Task: estimate the DFT-PBE result for Cd4Ca4As3PCl4 [P-6m2, #187] (+1% biaxial strain in the (0001) plane).
Answer: ΔE vs. the undeformed cell 1.544 meV/atom and half-trace of the in-plane stress tensor (compression negative) 0.989 GPa

Task: estimate the CHGNet 0.3.0 (machine-learned potential) result for gallium phosphide [R-3m, #166] (-0.8% biaxial strain in the (10-10) plane).
Answer: ΔE vs. the undeformed cell 0.625 meV/atom and half-trace of the in-plane stress tensor (compression negative) -0.624 GPa

Task: estimate the GFN1-xTB (tight binding) result for Si2GeSn [Pmm2, #25] (+2% uniaxial strain along [001]).
Answer: ΔE vs. the undeformed cell 1.678 meV/atom and uniaxial normal stress (compression negative) 1.150 GPa

Q: What does DFT (LDA) give for PbSnSSe [Pmm2] (-2.25% biaxial strain in the (001) plane, other dimensions held)?
A: The ΔE vs. the undeformed cell is 11.80 meV/atom and the half-trace of the in-plane stress tensor (compression negative) is -3.467 GPa.

Q: What does MACE-MPA-0 (machine-learned potential) give for HfZrN2 [P4/nmm, #129] (+3.6% shear strain between [100] and [001])?
A: The ΔE vs. the undeformed cell is 5.033 meV/atom and the tangential stress is 3.773 GPa.

Task: estimate the PET-OMat-S (machine-learned potential) result for RuNi [P4/mmm, #123] (+1.5% uniaxial strain along [100]).
Answer: ΔE vs. the undeformed cell 1.776 meV/atom and uniaxial normal stress (compression negative) 3.001 GPa

Q: What does BLYP+D3 give for KGe3P3 [Pmc2_1, #26] (+1.2% biaxial strain in the (001) plane)?
A: The ΔE vs. the undeformed cell is 1.269 meV/atom and the half-trace of the in-plane stress tensor (compression negative) is 0.649 GPa.

Q: What does non-SCC DFTB (tight binding) give for alpha-cristobalite silica [P4_32_12, #96] (+4.5% shear strain between [001] and [100])?
A: The ΔE vs. the undeformed cell is 5.988 meV/atom and the tangential stress is 3.131 GPa.

Task: estimate the PET-OMAD-S (machine-learned potential) result for WMoN2 [P3m1, #156] (+3% biaxial strain in the (10-10) plane).
Answer: ΔE vs. the undeformed cell 28.02 meV/atom and half-trace of the in-plane stress tensor (compression negative) 14.11 GPa

Task: estimate the DFT-PBE result for CuCl [I41/amd] (+2.4% uniaxial strain along [100]).
Answer: ΔE vs. the undeformed cell 0.593 meV/atom and uniaxial normal stress (compression negative) 0.341 GPa

Q: What does MACE-MPA-0 (machine-learned potential) give for CuPt-ordered InGaAs2 (+2% biaxial strain in the (0001) plane, other dimensions held)?
A: The ΔE vs. the undeformed cell is 8.007 meV/atom and the half-trace of the in-plane stress tensor (compression negative) is 2.289 GPa.

Q: What does PET-MAD-S 1.6 (machine-learned potential) give for La2VMoN4 [P-6m2] (+2% biaxial strain in the (0001) plane)?
A: The ΔE vs. the undeformed cell is 9.353 meV/atom and the half-trace of the in-plane stress tensor (compression negative) is 5.718 GPa.

Q: What does CHGNet 0.3.0 (machine-learned potential) give for Hg2CuTi-type Mn2CoGe (+0.5% uniaxial strain along [001])?
A: The ΔE vs. the undeformed cell is 0.004 meV/atom and the uniaxial normal stress (compression negative) is 0.053 GPa.

Q: What does EAM (force field) give for CoAg2Cu [Pmm2, #25] (+3% biaxial strain in the (001) plane, other dimensions held)?
A: The ΔE vs. the undeformed cell is 20.43 meV/atom and the half-trace of the in-plane stress tensor (compression negative) is 6.986 GPa.

Task: estimate the MACE-MPA-0 (machine-learned potential) result for WMo2 [Fmmm, #69] (+1% uniaxial strain along [010]).
Answer: ΔE vs. the undeformed cell 1.530 meV/atom and uniaxial normal stress (compression negative) 3.090 GPa

Task: estimate the DFT-PBEsol result for ZrRuN2 [R-3m, #166] (+1.5% uniaxial strain along [11-20]).
Answer: ΔE vs. the undeformed cell 3.403 meV/atom and uniaxial normal stress (compression negative) 7.148 GPa